Simulation summary

With HSE06, we obtain for neutral interstitial Kr in trigonal RbMgIrCl6 [P312, No. 149] (supercell size: 27 atoms) a calculated width of the largest electronic gap close to EF of 3.730 eV and a calculated highest occupied to lowest unoccupied eigenvalue gap of 3.730 eV. With HSE06, we obtain for a neutral Ga-on-As antisite (site 4 of 4) in In3Ga2PAs4 [Cm] (30-atom cell) a calculated width of the largest electronic gap close to EF of 0.521 eV and a calculated highest occupied to lowest unoccupied eigenvalue gap of 0.000 eV.